DFT results

reduced-density amorphous InGaZnO4 (ρ = 4.75 g cm⁻³), O atom (bonded to 2 In and 2 Zn; to 1 In and 2 Zn without the defect; 2.78 Å from the defect) at an O vacancy holding one H (charge -1; as H on metal; the missing O was bonded to 3 In; nearest metals In at 2.0 Å, In at 2.6 Å, In at 2.9 Å, Zn at 3.1 Å and In at 3.6 Å)
functional: r²SCAN
remark: not checked against measurements; a learned potential made the glass; metals trap two of the electrons, and in HSE06 such forms are almost never as stable as charge +1; without the cell's charged background, about 0.2 eV higher per unit of positive charge; with the core hole its sign may differ
initial-state O 1s binding-energy shift (relative to its element's mean in the defect-free film): 0.44 eV
initial-state O 1s binding-energy shift (relative to the same atom without the defect): 0.68 eV